First-principles data

Task: estimate the harmonic transition-state theory on optB88-vdW//rev-vdW-DF2 result for HI(ads) → H(ads) + I(ads) over Ir(111) at 2.9 nm⁻² CH2CHCH2 precoverage (1.03 nm² cell) (remark: the same calculation in rev-vdW-DF2 missed its lab check on clean surfaces' barriers; any barrier to entering the layer is left out; no saddle, as the path falls straight to the products).
Answer: log10 of the probability of reaction per impinging gas molecule at 300 °C, provided the layer does not block it 0.0

Task: estimate the transition-state theory with Eckart tunneling on ωB97M-V//ωB97X-D3(BJ) result for the gas-phase ligand exchange Ti(N(CH3)2)3Cp + Zn(C2H5)2 → Ti(N(CH3)2)2(C2H5)Cp + Zn(N(CH3)2)(C2H5) (remark: not checked against measurements; part of the path wasn't followed, so the barrier may be higher).
Answer: log10 of the fraction of collisions leading to reaction at 100 °C (high-pressure limit) -18.7, log10 of the fraction of collisions leading to reaction at 200 °C (high-pressure limit) -16.5, log10 of the fraction of collisions leading to reaction at 300 °C (high-pressure limit) -15.0 and log10 of the fraction of collisions leading to reaction at 400 °C (high-pressure limit) -13.9

Q: What does r2SCAN+rVV10 give for a free-standing (001) film of 6 cation layers cut from polar orthorhombic (Pca21) Hf0.5Zr0.5O2 (polar axis c, Hf and Zr in alternate planes, 1×2 cell, with 2 × (OH⁻ added on the positive face and H⁺ added on the negative face), doped with 2 Sc for Hf and 1 O vacancy per 53 Å² cell, dopants in the outermost cation layer at the polarization's positive face) (remark: this method missed its lab check; includes a lasting rearrangement of the host; includes a rearrangement of a face with the dopants in the middle)?
A: The segregation energy relative to the film midplane, with E_seg < 0 meaning segregation is favourable is -0.138 eV per Sc.

Task: estimate the r2SCAN on HSE06 geometries result for a complex of calcium replacing aluminum and a copper interstitial (Ca_Al–Cu_i) in sapphire (aluminum oxide) (charge +2, spin 1, about C1 symmetry, nucleus: Al with 6 O at 1.80 to 1.99 Å and 1 Cu at 2.27 Å, 2.27 Å from the atom with the most spin).
Answer: ²⁷Al quadrupolar coupling constant -1.15 MHz and ∫(ρ↑ − ρ↓) dV over the atom's Voronoi cell -0.005 electrons

Q: What does DD-PBE0 on HSE06 geometries give for a molybdenum interstitial (Mo_i) in gallium(III) nitride (GaN) (charge +2, spin 1, about Cs symmetry, nucleus: Ga with 4 N at 1.94 to 1.96 Å, 3.68 Å from the atom with the most spin, mean of 2 alike)?
A: The nuclear quadrupole coupling constant (NQCC) of gallium-69 is 6.56 MHz and the ∫(ρ↑ − ρ↓) dV over the atom's Voronoi cell is 0.007 electrons.

Q: What does r2SCAN+rVV10 give for pyridine adsorbed on AlN(10-10), with one F on each top Al and one H on each top N (coverage 1.08 per nm², intact)?
A: The min. d(H···N), H-bond with surface N-H as the donor is 1.83 Å.

Task: estimate the BEEF-vdW on rev-vdW-DF2 geometries result for an ordered monolayer of the sulfonic acid C8H18O3S (R-SO3H → RSO3* + H*, R = octyl, H* on a surface anion) on clean hexagonal La2O3(0001) slab (4.99 molecules per nm², 2 per cell) (remark: this kind of calculation missed its lab check; such changes were mostly too negative; includes a rearrangement of the surface).
Answer: ΔWF upon coating (vacuum-level offset, band bending not included) -1.45 eV

Task: estimate the LAK ΔSCF on r2SCAN geometries result for an N atom (bonded to 5 Ti at 2.06 to 2.10 Å; 2.2 Å from the defect's centre; 4.3 Å into the electrode from the electrode's outer plane) at a Ti vacancy (4.3 Å into the electrode from the electrode's outer plane) in a stack of monoclinic ZrO2(010) sandwiched between TiN(001) electrodes with an excess of 5.5 O atoms/nm² (remark: atoms' shifts narrowly missed their lab check; one small model of the interface).
Answer: N 1s BE (vs. E_F, calibrated to one measured line) 396.45 eV and E_B(N 1s) − mean E_B(N 1s, defect-free electrode interior) -0.67 eV

Q: What does PBEsol at r2SCAN's lattice give for oxygen replacing phosphorus (O_P) in gallium(III) phosphide (GaP) (charge -1, Cs symmetry)?
A: The average distance between the defect O and its 2 neighbouring Ga atoms in a supercell of 64 lattice sites sampled at a single k-point is 1.923 Å.

Task: estimate the rev-vdW-DF2 result for Al(N(CH3)2)(C2H5) adsorbed on the Al-terminated (110) surface of D0₂₃ ZrAl3.
Answer: sum of net atomic Bader charges over the adsorbate -0.47 e, ΔΦ upon adsorption (1 adsorbate per 1.47 nm²) -0.31 eV and top harmonic vibrational frequency of the adsorbed species 2977 cm-1

Q: What does DFT (r2SCAN) give for the 14 O atoms (those within 4 Å of the defect) at an O vacancy holding one H (charge -1; as H on metal; the missing O was bonded to 2 In and 2 Zn; nearest metals In at 1.7 Å, Zn at 1.9 Å, In at 2.1 Å, Zn at 2.4 Å and Ga at 3.4 Å) in a-InGaZnO4 (cooling rate 3 K/ps) (remark: not checked against measurements; a learned potential made the glass; it may ionize in a larger cell; metals trap two of the electrons, and in HSE06 such forms are almost never as stable as charge +1; without the cell's charged background, about 0.2 eV higher per unit of positive charge)?
A: The average initial-state O 1s core-level binding energy shift relative to the same atoms in the defect-free structure is -0.02 eV.

Q: What does HSE06 ΔSCF on r2SCAN+rVV10 geometries give for an In atom (bonded to 2 C, and to F of the surface) of intact adsorbed InMe3 on HfO2(-111) (monoclinic, fluorinated, F coverage 18.3 nm⁻²) (coverage 0.76 per nm²) (remark: its lab check passed, but had no case like this; the surface is metastable, as it has a lower form; partly dissociated, with a bond stretched by over 18%; its calibration, in a metal, may not carry over; at best metastable, as a reacted form is lower; a bond of the surface opens)?
A: The In 3d5/2 binding energy (referenced to the vacuum level of the adsorbate-free surface, calibrated to one measured line) is 452.27 eV.

Q: What does LAK on r2SCAN geometries give for an O atom (neighbours Zn at 2.03 Å (which has 4 O), In at 2.12 Å (5 O), In at 2.20 Å (6 O), In at 2.38 Å (5 O); 3.1 Å from the defect) at an O vacancy holding one H (charge +1; as H on metal; the missing O was bonded to 3 In; nearest metals In at 1.9 Å, In at 2.0 Å, In at 2.1 Å, In at 3.6 Å and In at 3.7 Å) in amorphous In-Zn mixed oxide with a molar In-to-Zn ratio of 5:1 (remark: such values missed their lab check; a learned potential made the glass)?
A: The ¹⁷O quadrupolar coupling constant C_Q is 1.09 MHz and the quadrupolar asymmetry parameter η_Q is 0.45.

Q: What does r2SCAN+rVV10 give for the reaction Si-C + H2 → Si-H + H-C of one molecule with one Si-C bond in hydrogenated amorphous silicon carbonitride (SiCN:H) with 21% H (modelled as Si46N32C26H28) (at one 1.9 Å bond picked as typical, with the attacked Si bonded to 3 N and 1 C, and the leaving C to 1 H and 3 Si at angles of 87°, 123° and 136° to the bond, in the product) (remark: the glass is a bond-switching model)?
A: The separation between the Si under attack and the departing C is 2.71 Å, the d(Si–H) between the attacked atom and the attacking atom from the molecule is 1.49 Å, the distance d(H–H) between the molecule's attacking atom and the atom being transferred is 2.37 Å and the separation between the departing carbon and the hydrogen being transferred is 1.08 Å.

Q: What does HSE06-D3(BJ)//r2SCAN+rVV10 give for the reaction In(CH3)3(g) → In(CH3)2* + CH3* (dissociative adsorption) at the two atoms of one dimer (bare As and bare As) on clean (001) surface of InAs in the β2(2×4) structure (the dimer is a top one, 2.96 nm² cell) (remark: r2SCAN+rVV10 missed its lab check on barriers; a barrierless path may exist)?
A: The E_a from the adsorbed state is 1.15 eV, the apparent activation energy (TS relative to the separated reactants) is 0.24 eV, the barrier for the reverse reaction is 2.08 eV and the energetic span δE, max(E_j − E_i) with state j after state i is 1.15 eV.

Task: estimate the DFT (LDA) result for monoclinic Hf0.5Zr0.5O2 (P21/c) (clamped to the polar phase's (101) plane at +3% biaxial strain, in its own lowest orientation, one quasi-random Hf16Zr16O64 cell) (remark: not checked against measurements).
Answer: relative energy with respect to the ferroelectric Pca2_1 film -55.9 meV per formula unit

Q: What does r2SCAN ΔSCF give for amorphous In-Zn mixed oxide with a molar In-to-Zn ratio of 1:5 (defect-free, quenched sample 3) (remark: such values missed their lab check; a learned potential made the glass)?
A: The shift in mean XPS binding energy difference (O 1s − In 3d), referenced to crystalline In2O3 is 0.00 eV and the shift in mean XPS binding energy difference (O 1s − Zn 2p), referenced to crystalline ZnO is -0.41 eV.

Q: What does r2SCAN+rVV10 give for a free-standing HfO2 slab (parent phase: monoclinic P21/c, orientation: (-111), cation layers: 6) (bare, doped with 2 Sm for Hf and 1 O vacancy per 44 Å² cell, dopants in the second cation layer) (remark: not checked against measurements; includes a move of the O vacancy to the surface)?
A: The distance from the O vacancy to the nearest Sm atom is 4.59 Å.

Q: What does rev-vdW-DF2 give for the bond scission of adsorbed Al(CH3)2 that gives Al(CH3)* and CH3* on the Al-terminated (10-11) surface of Ni2Al3 (remark: this method puts whole depositions too far uphill)?
A: The ΔE_rxn (species adsorbed separately) is -0.64 eV.

Task: estimate the PBEsol on rescaled r2SCAN geometries result for a free-standing (0001) slab, 1 nm thick, of trigonal Cu2Al3 (space group P-3m1, No. 164) (10 atomic layers, both faces Al-terminated and cut 0.95 Å above the next Cu layer, 300 K, current along [1-100]) (remark: not checked against measurements).
Answer: ballistic conductance per width G/W at -0.2 eV relative to the Fermi level 9.04 G₀/nm, ballistic conductance per width G/W at -0.1 eV relative to the Fermi level 9.45 G₀/nm, ballistic conductance per width G/W at +0.1 eV relative to the Fermi level 9.52 G₀/nm and ballistic conductance per width G/W at +0.2 eV relative to the Fermi level 8.38 G₀/nm

Q: What does r2SCAN+rVV10//rev-vdW-DF2 give for SiH3Cl* on Si-terminated RhSi(011) (MnP prototype, b < a < c) at a preadsorbed Cl coverage of 8.8 nm⁻² (1.58 nm² cell) (remark: the same calculation in rev-vdW-DF2 missed its lab check on clean surfaces)?
A: The ΔE_ads (negative for stable adsorption) is -0.31 eV.

Task: estimate the DD-PBE0 on HSE06 geometries result for a complex of chlorine replacing oxygen and a fluorine interstitial (Cl_O–F_i) in monoclinic zirconium dioxide (charge -1, spin 1/2, on the O site with 3 Zr at a mean 2.09 Å, about C1 symmetry, nucleus: Zr with 7 O at 2.05 to 2.28 Å, 5.63 Å from the atom with the most spin).
Answer: ∫(ρ↑ − ρ↓) dV over the atom's Voronoi cell 0.003 electrons

Q: What does harmonic transition-state theory on rev-vdW-DF2 give for the reaction Rh(EtCp)(chd)* → Rh(cyclo[CH2CHCHCHCHCH])(EtCp)* + H* on Rh(111) (chd: 1,3-cyclohexadiene) (remark: this method missed its lab check on barriers; an adsorbate's ring lies on the surface, and has nearly left its metal)?
A: The log10 k_b (s⁻¹ per site, unit coverages) at 300 °C is -13.0.

Task: estimate the HISS result for a complex of oxygen replacing nitrogen and a vacancy on the nitrogen sublattice (O_N–V_N) in beta-silicon nitride (on the N site with 3 Si neighbours at a mean 1.73 Å and the N site with 3 Si neighbours at a mean 1.74 Å, net spin 0 μB at charge 0 and 1 μB at charge -1, in a metastable form at charge -1) (remark: such barriers missed their lab check, and real ones can be far lower).
Answer: Marcus barrier for conduction-band electron capture by the 0 charge state 0.05 eV